At the LAK on r²SCAN geometries level, an O atom (bonded to 1 In, 1 Ga and 2 Zn at 1.83 to 2.28 Å) in amorphous InGaZnO4 (undefected host, quenched structure no. 2) (remark: such values missed their lab check; a learned potential made the glass) shows an oxygen-17 quadrupolar coupling C_Q of 1.87 MHz.